Simulation summary

Valence-band holes in B1 Br1 O3 Pb2 (P321, no. 150) was studied in HSE06+SOC, where its Seebeck coefficient at 900 K (doping 1e+18 per cm³) equals 782 μV/K, its Seebeck coefficient at 900 K (doping 1e+19 per cm³) equals 583 μV/K, its Seebeck coefficient at 900 K (doping 1e+20 per cm³) equals 385 μV/K and its Seebeck coefficient at 900 K (doping 1e+21 per cm³) equals 191 μV/K.

Holes in InSiTe (R-3m) was studied in r2SCAN+SOC (remark: The undoped crystal's own electrons and holes change the coefficient by 10 μV/K or more up to 10¹⁸ per cm³ at 600 K and up to 10¹⁹ at 900 K, and the second set's often at heavier doping and lower temperature too. Those values, of which some even have their sign reversed, hang on the gap, and on giving electrons and holes the same relaxation time. r2SCAN usually makes a gap too narrow. HSE06 gives these bands a gap of 0.78 eV), where its Seebeck coefficient at 900 K (doping 1e+18 per cm³) equals -12 μV/K, its Seebeck coefficient at 900 K (doping 1e+19 per cm³) equals 285 μV/K and its Seebeck coefficient at 900 K (doping 1e+20 per cm³) equals 161 μV/K.